Simulation summary

When N at the O position neighboring a H interstitial in monoclinic zirconium dioxide (space group P2<sub>1</sub>/c) (charge -1, spin 1/2, on the O site with 3 Zr at a mean 2.09 Å, about C1 symmetry, nucleus: Zr with 6 O at 2.13 to 2.28 Å, 1 N at 2.17 Å and 1 H at 2.41 Å, with the most spin) is calculated with HSE06 hybrid DFT (remark: hardly checked against measurements for such a metal; this charge is never the stable one; much of the isotropic part may be the PAW potential's error; the isotropic part is numerically unsure by about 3 MHz; the orbital term is left out, and may be large; the isotropic part lacks core polarization), the isotropic ⁹¹Zr hyperfine coupling a is 53.3 MHz.